Calculated properties

Task: estimate the rev-vdW-DF2 result for the reaction Ru(CH2CHCHCH2)(PhEt)* → Ru(PhEt)* + CH2CHCHCH2* on Ru(10-15) precovered with 5.9 NH per nm² (1.69 nm² cell, PhEt: ethylbenzene) (remark: the layer rearranges into a higher form than its reference, and a lower one may exist; the search may have missed a lower arrangement of the layer).
Answer: Ru-C bond length in the transition state (breaking bond) 2.96 Å, abs(ν_imag) at the TS, rigid slab 67 cm-1, q_ads(TS), net Bader charge -0.72 e and ZPE difference between transition state and initial state -0.03 eV